DFT results

| compound | functional | remark | thermodynamic energy threshold E_thr at 0 K [eV] |
|---|---|---|---|
| gas-phase S⁺ formation via e⁻ + NS → N + S⁺ + 2e⁻ | CCSD(T)//ωB97X-D3(BJ) | not checked against measurements | 14.96 |